Computed values

With r²SCAN, we obtain for MoW3GeSi7 (Cm, no. 8) a lattice constant a of 12.47 Å, a lattice constant b of 3.225 Å, a lattice constant c of 8.488 Å, a density of 9.312 g/cm³, a mean distance to the nearest neighbour of 2.587 Å and a β of the conventional cell of 106.7 °.

Measurements on AlAs (F-43m) find a = 5.62 Å (zincblende, 298 K) and a density of 3.76 g/cm³ (zincblende, calculated from lattice parameter). Calculations on zinc-blende AlAs (F-43m, no. 216) with GGA-PBE yield a lattice constant a of 5.732 Å, a density of 3.594 g/cm³, a mean distance to the nearest neighbour of 2.482 Å, a shortest distance from Al to its first shell of neighbours of 2.482 Å and a longest distance from Al to its first shell of neighbours of 2.482 Å.

With GGA-PBE, we obtain for Pb2TiSnO6 (Pmm2) (+1% biaxial strain in the (010) plane) a lattice constant a of 4.074 Å, a lattice constant b of 7.946 Å, a lattice constant c of 4.320 Å, a density of 8.037 g/cm³, a mean distance to the nearest neighbour of 2.065 Å and a shortest distance from O to its first shell of neighbours of 1.754 Å.

With PBE+U, we obtain for FeCuNa4F8 (I4/mcm, no. 140) a lattice constant a of 5.823 Å and a lattice constant c of 23.25 Å.

In experiments on unstrained ZrO2 (tetragonal, P42/nmc), a = 5.11 Å (face-centred fluorite-type cell) and the density is 6.1 g/cm³ (high-temperature form). With GGA-PBE, we obtain for tetragonal ZrO2 (-1.5% isotropic strain within the (110) plane) a lattice constant a of 3.607 Å, a lattice constant c of 5.201 Å, a density of 6.049 g/cm³, a mean distance to the nearest neighbour of 2.080 Å, a shortest distance from Zr to its first shell of neighbours of 2.080 Å and a longest distance from Zr to its first shell of neighbours of 2.080 Å.

With GGA-PBEsol, we obtain for Al5GaSb6 (Pm, no. 6) a lattice constant a of 7.540 Å, a lattice constant b of 4.361 Å, a lattice constant c of 10.66 Å, a density of 4.431 g/cm³, a mean distance to the nearest neighbour of 2.663 Å and a β of the conventional cell of 90.06 °.

Experimentally, AlNaO2 (α-NaFeO2 type, R-3m) has a density of 3.61 g/cm³ (high-pressure form, synthesised at 110 kbar and 900 C). Experimentally, unstrained AlNaO2 (α-NaFeO2 type, R-3m) has a = 2.868, c = 15.88 Å. With GGA-PBE, we obtain for alpha-AlNaO2 (R-3m, no. 166) (+1.2% isotropic strain within the (0001) plane) a lattice constant a of 2.935 Å, a lattice constant c of 16.02 Å, a density of 3.417 g/cm³, a mean distance to the nearest neighbour of 2.071 Å, a shortest distance from O to its first shell of neighbours of 1.970 Å and a longest distance from O to its first shell of neighbours of 1.970 Å.

With GGA-PBE, we obtain for Cu3AsP2Cl2 (Fmm2, no. 42) (at 4.5 GPa) a lattice constant a of 6.332 Å, a lattice constant b of 7.998 Å, a lattice constant c of 12.09 Å, a density of 4.323 g/cm³, a mean distance to the nearest neighbour of 2.265 Å and a shortest distance from As to its first shell of neighbours of 2.292 Å.